crystal & symmetry & system & method & heat of formation [eV atom⁻¹] & lab value \\
\hline
PtBr2 & I41/a & - & r2SCAN+rVV10 & -0.2 & PtBr2 (phase not stated): formation enthalpy -19.2 kcal/mol (298 K) \\
CsSnBr$_{3}$ & R3c, rhombohedral & - & r2SCAN meta-GGA & -1.4 & - \\
NaCaAs & P-62m & - & HSE06 hybrid DFT & -0.9 & - \\
LiFeMo$_{2}$O$_{8}$ & C2/m, monoclinic & - & r2SCAN+U & -2.0 & - \\
RbPtTe & P63/mmc & - & r2SCAN meta-GGA & -0.7 & - \\
Cs2Au4Si & F-43m & - & DFT (PBE) & -0.4 & - \\
LaYCo$_{2}$O$_{6}$ & Cm, monoclinic & - & r2SCAN+U & -2.5 & - \\
Ni$_{5}$Si$_{2}$Te$_{8}$ & R$\bar{3}$m, rhombohedral & - & r2SCAN meta-GGA & -0.2 & - \\
Bi$_{2}$MgSe$_{2}$S$_{2}$ & R$\bar{3}$m, rhombohedral & - & HSE06+D3 & -0.7 & - \\
NbReF$_{8}$ & Cmmm, orthorhombic & - & r2SCAN meta-GGA & -2.7 & - \\
CdSc2Se4 & P-3m1 & no spin & r2SCAN+rVV10 & -1.5 & - \\
Rb$_{3}$TmS$_{3}$ & C2/m, monoclinic & - & r2SCAN meta-GGA & -1.7 & - \\
AgCd$_{2}$Ti$_{2}$F$_{14}$ & P2$_{1}$, monoclinic & - & r2SCAN+U & -2.9 & - \\
Sm4Mg13Ni4Cd3 & Immm & - & r2SCAN meta-GGA & -0.2 & - \\
NdIrSi$_{3}$ & I4mm, tetragonal & - & DFT (PBE) & -0.8 & - \\
NdTl$_{2}$ & Imma, orthorhombic & - & DFT (PBE) & -0.3 & - \\
SnCl$_{2}$ & Pm, monoclinic & - & r2SCAN+rVV10 & -1.2 & SnCl2 (orthorhombic, Pnma): formation enthalpy -331 kJ/mol, or -1.14 eV/atom \\
cubic Cs$_{2}$AgSbCl$_{6}$ & - & - & DFT (PBE) & -1.3 & - \\
Li$_{2}$MoO$_{3}$ & C2/m, monoclinic & - & r2SCAN meta-GGA & -2.2 & - \\
Y$_{5}$Ir$_{3}$ & P6$_{3}$/mcm, hexagonal & - & r2SCAN meta-GGA & -0.8 & - \\
Li7TaO6 & R3 & - & r2SCAN meta-GGA & -2.4 & - \\
NaMgN & P213 & - & r2SCAN meta-GGA & -0.4 & - \\
Cs$_{2}$NaBr$_{3}$ & Immm, orthorhombic & - & r2SCAN+rVV10 & -1.9 & - \\
CrVO$_{5}$ & Pmn2$_{1}$, orthorhombic & - & r2SCAN+rVV10 & -2.2 & - \\
MgTiSn & P4/nmm, tetragonal & NM calculation & r2SCAN meta-GGA & -0.2 & - \\
HfTe & R$\bar{3}$m, rhombohedral & - & r2SCAN+rVV10 & -0.4 & - \\
FeOF & Pmn2$_{1}$, orthorhombic & - & r2SCAN+rVV10 & -2.1 & - \\
AuTeI & P2$_{1}$/c, monoclinic & - & HSE06+D3 & -0.1 & - \\
NaH$_{2}$(BH$_{4}$) & Fdd2, orthorhombic & - & HSE06 hybrid DFT & -0.2 & - \\
Pt$_{4}$Se$_{3}$Br$_{2}$ & C2/c, monoclinic & - & r2SCAN+rVV10 & -0.3 & - \\
Ba$_{2}$Ag$_{2}$CoO$_{2}$Se$_{2}$ & I4/mmm, tetragonal & - & r2SCAN meta-GGA & -1.5 & - \\
KLiSe & P4/nmm, tetragonal & - & r2SCAN meta-GGA & -1.4 & - \\